gaseous Mg(SiMe3)Cl⁻, doublet, anion of: chloro(trimethylsilyl)magnesium | ωB97X-D3(BJ) | Mg-Si distance 2.637 Å | Mg-Cl distance 2.320 Å | Cl-Mg-Si angle 113 degrees